Simulation summary

We ran HSE06 on r2SCAN geometries on a Zn atom (bonded to 4 O; 3.22 Å from the defect) at an O vacancy holding two H (charge +2; as one H on metal and a hydroxyl; the missing O was bonded to 2 Ga and 1 Zn; nearest metals Ga at 1.9 Å, Ga at 2.2 Å, Zn at 2.6 Å, Ga at 3.0 Å and Ga at 3.6 Å) in amorphous In-Ga-Zn oxide (In:Ga:Zn = 1:4:1) (remark: such values missed their lab check; a learned potential made the glass; the sign means little, as η is near 1) and found that its quadrupole coupling C_Q of ⁶⁷Zn is -19.1 MHz.
We ran r2SCAN on a Zn atom (bonded to 4 O; 3.93 Å from the defect) at interstitial H (charge +1; as a hydroxyl; nearest metals Zn at 2.4 Å, Zn at 2.4 Å, Zn at 2.5 Å, Zn at 2.6 Å and In at 2.6 Å) in amorphous InZnO_x (In/Zn = 1/2) (remark: such values missed their lab check; a learned potential made the glass) and found that its quadrupole coupling C_Q of ⁶⁷Zn is 6.8 MHz and its field-gradient asymmetry η is 0.78.
When a Zn atom (bonded to 4 O; 2.97 Å from the defect) at interstitial H (charge -1; as a hydroxyl; nearest metals Zn at 2.3 Å, Zn at 2.3 Å, Ga at 2.4 Å, Zn at 2.4 Å and Zn at 2.6 Å) in amorphous GaZnO_x (Ga/Zn = 1/5) is calculated with r2SCAN (remark: such values missed their lab check; a learned potential made the glass; it may ionize in a larger cell; metals trap two of the electrons, and in HSE06 such forms are almost never as stable as charge +1), the quadrupole coupling C_Q of ⁶⁷Zn is -18.3 MHz and the field-gradient asymmetry η is 0.76.
When a Zn atom (bonded to 4 O; to 5 O without the defect; 2.41 Å from the defect) at an O vacancy (charge +2; the missing O was bonded to 3 In and 1 Zn; nearest metals In at 2.0 Å, Zn at 2.4 Å, In at 2.5 Å, In at 2.6 Å and Zn at 3.2 Å) in amorphous InZnO_x (In/Zn = 2/1) is calculated with LAK on r2SCAN geometries (remark: such values missed their lab check; a learned potential made the glass), the quadrupole coupling C_Q of ⁶⁷Zn is -21.4 MHz.
We ran HSE06 on r2SCAN geometries on a Zn atom (bonded to 4 O; to 5 O without the defect; 2.32 Å from the defect) at an O vacancy (charge 0; the missing O was bonded to 1 Ga and 3 Zn; nearest metals Zn at 1.6 Å, Ga at 1.7 Å, Zn at 2.3 Å, Zn at 2.5 Å and In at 3.2 Å) in amorphous oxide with a metal composition of In:Ga:Zn = 3:2:1 (remark: such values missed their lab check; a learned potential made the glass) and found that its quadrupole coupling C_Q of ⁶⁷Zn is 32.4 MHz.
When a Zn atom (neighbours O at 1.98, 2.01, 2.08 and 2.12 Å; H at 1.68 Å; nearest metal Zn at 2.74 Å; 1.68 Å from the defect) at an O vacancy holding one H (charge -1; as H on metal; the missing O was bonded to 1 In, 1 Ga and 1 Zn; nearest metals Ga at 1.5 Å, In at 1.9 Å, Zn at 2.4 Å, Ga at 3.4 Å and Ga at 3.6 Å) in amorphous In-Ga-Zn oxide (In:Ga:Zn = 2:1:1) is calculated with r2SCAN (remark: such values missed their lab check; a learned potential made the glass; it may ionize in a larger cell; metals trap two of the electrons, and in HSE06 such forms are almost never as stable as charge +1), the quadrupole coupling C_Q of ⁶⁷Zn is 11.6 MHz and the field-gradient asymmetry η is 0.66.
When a Zn atom (bonded to 4 O; 3.68 Å from the defect) at interstitial H (charge -1; as a hydroxyl; nearest metals Zn at 2.6 Å, Zn at 2.6 Å, Zn at 2.6 Å, Ga at 2.6 Å and Zn at 2.8 Å) in amorphous oxide with a metal composition of In:Ga:Zn = 1:3:6 is calculated with HSE06 on r2SCAN geometries (remark: such values missed their lab check; a learned potential made the glass; it may ionize in a larger cell; metals trap two of the electrons, and in HSE06 such forms are almost never as stable as charge +1; includes a lasting rearrangement of the glass), the quadrupole coupling C_Q of ⁶⁷Zn is 16.2 MHz.
When a Zn atom (bonded to 4 O; 3.67 Å from the defect) at interstitial H (charge -1; as H on metal; nearest metals Zn at 1.7 Å, Zn at 1.7 Å, Zn at 2.6 Å, In at 2.6 Å and In at 3.3 Å) in amorphous In-Zn oxide (In:Zn = 1:5) is calculated with HSE06 on r2SCAN geometries (remark: such values missed their lab check; a learned potential made the glass; usually not the lowest form at this charge), the quadrupole coupling C_Q of ⁶⁷Zn is -24.0 MHz.